Computed values

Compound & System & Functional & Remark & Result \\
\hline
the gas-phase dissociative electron attachment e⁻ + CFClBrI → CFClI⁻ + Br & - & r2SCAN-D4//ωB97X-D3(BJ) & not checked against measurements & thermodynamic energy threshold E_thr at 0 K 0.09 eV \\
CBr₂I + Cl⁺ dissociation channel of the isolated, rearranged CClBr₂I⁺ ion & - & ωB97M-V//ωB97X-D3(BJ) & not checked against measurements; the ion is at best metastable & 0 K dissociation energy 6.36 eV \\
RhCl(PF₃)* fragmentation step giving RhCl* + PF₃* on a RhAl(110) slab with an Al/Rh mixed termination & - & harmonic transition-state theory on rev-vdW-DF2 & this method missed its lab check on barriers & log10 of the forward rate coefficient in s⁻¹ at 200 °C 3.9; log10 of the forward rate coefficient in s⁻¹ at 300 °C 5.4; log10 of the forward rate coefficient in s⁻¹ at 400 °C 6.5; log10 of the backward rate constant in site⁻¹ s⁻¹ at 300 °C and unit coverages 7.9 \\
amorphous In-Ga-Zn oxide (In:Ga:Zn = 3:1:2) & In atom (bonded to 5 O; 3.26 Å from the defect) at interstitial H (charge +1; as a hydroxyl; nearest metals In at 2.6 Å, In at 2.6 Å, In at 2.7 Å, In at 3.1 Å and In at 3.3 Å) & LAK on r2SCAN geometries & such values missed their lab check, which had only other elements; a learned potential made the glass; the sign means little, as η is near 1 & indium-115 quadrupolar coupling C_Q -171 MHz \\
In-Ga-Zn oxide (amorphous, 5:1:6 metal atomic ratio) & In atom (bonded to 4 O at 2.03 to 2.10 Å), non-defective cell, melt-quench realization 2 & HSE06 on r2SCAN geometries & such values missed their lab check, which had only other elements; a learned potential made the glass & indium-115 quadrupolar coupling C_Q -186 MHz \\
borosilicate glass (BSG) with 4 B atoms per 15 Si atoms (Si₃₀B₈O₇₂ cell) & reaction B-O + H2O → B-OH + H-O of one molecule with one B-O bond, single site picked for low TS energy, d(B–O) = 1.36 Å, attacked B coordination 3 O, leaving O coordination 1 B + 1 Si, ∠B–O–Si = 141° & PBE0-D3(BJ) on r2SCAN+rVV10 geometries & barely checked against measurements; the glass is a bond-switching model; probably about 0.2 eV too low, to judge by coupled cluster on molecules & E_TS (vs. free gas + empty glass) 0.38 eV; activation barrier ΔE‡ referenced to the molecule's most stable precursor state at the bond 0.88 eV \\
gas-phase MoO₂I₂ + SiF₂ → MoO₂(SiF₂I)I insertion intermediate & singlet, both breaking and forming bonds present & PBE0-D3(BJ)//ωB97X-D3(BJ) & not checked against measurements & H_rel (298 K, separated reactants as zero) -86.7 kJ mol⁻¹ \\
amorphous SiOCN containing 11 atomic percent hydrogen (modeled as Si₄₀O₄₀N₁₈C₁₀H₁₄) & reaction Si-C + H2O → Si-OH + H-C of one molecule with one Si-C bond, at one 1.88 Å bond picked as typical, with the attacked Si bonded to 2 O, 1 N and 1 C, and the leaving C to 4 Si at angles of 105°, 111° and 122° to the bond, at the transition state & r2SCAN+rVV10 & the glass is a bond-switching model & imaginary vibrational frequency with the remaining glass atoms frozen 903 cm^-1; Si–C distance for the scissile bond (attacked to departing atom) 2.31 angstrom; separation between the Si under attack and the incoming molecule's O 1.77 angstrom; distance of the transferred hydrogen atom from the molecule's oxygen atom 1.26 angstrom; distance between the leaving C and the transferred H 1.29 angstrom \\
cubic MgO (100) slab model (rock salt, Fm-3m, 8 cation layers, no substrate) & 2 by 2 cell, each surface having taken up 2 H₂O for every 35 Å² & LDA on r2SCAN+rVV10 geometries & the same calculation in r2SCAN+rVV10 missed its lab check & surface energy per unit area (mean of both faces, relative to the crystal and free H2O at 0 K) 0.27 J/m^2; binding energy per adsorbed H₂O relative to the pristine film (negative for favorable binding) -1.008 eV \\
argutite (germanium dioxide) & Ge vacancy defect, charge -1, spin 1/2, about Cs symmetry, nucleus: O with 2 Ge at 1.76 to 1.77 Å, 2.24 Å from the atom with the most spin, mean of 2 alike & DD-PBE0 on HSE06 geometries & the state is in doubt & isotropic ¹⁷O HFCC -46.3 MHz; anisotropic ¹⁷O hyperfine coupling constant b (A∥ = a + 2b) -7.92 MHz; C_Q(¹⁷O) -6.94 MHz; ∫(ρ↑ − ρ↓) dV over the atom's Voronoi cell 0.045 electrons \\
TiN(111), with a full layer of O in the places of the next N, and H on one O in three & reaction O-H* + Ru(tmm)(CO)3 → O-Ru(CO)3(tmm·H)* (Ru(tmm)(CO)3 = tricarbonyl(trimethylenemethane)ruthenium), 0.93 nm² cell, gas at 10 Pa & transition-state theory on r2SCAN+rVV10 & this method missed its lab check on sticking probabilities; a structure isn't fully relaxed; the saddle may be that of another motion & Arrhenius activation energy E_a with the adsorbed state as initial state, T = 250 °C 1.53 eV; log10(A / s⁻¹) for the reaction from the adsorbed state at 250 °C 12.9; base-10 logarithm of the unimolecular rate constant from the adsorbed state in s⁻¹ at 250 °C -1.8; log10 of the backward rate constant (s⁻¹) at 250 °C -0.8; log10 of the gross forward rate per site in s⁻¹ at 250 °C, not corrected for the reverse reaction -8.9 \\
Al/W co-substituted ZrO₂ (monoclinic, P21/c) with cation fractions of 12.5% and 6.25%, respectively & fully relaxed, single Zr₂₆Al₄W₂O₆₄ SQS & r2SCAN & - & one third of the trace of the static dielectric tensor at fixed strain 22.7; smallest principal value of ε_r^S (static) 16.6; intermediate principal component of the static permittivity tensor (clamped) 21.6; largest principal static dielectric constant at fixed strain 30.0 \\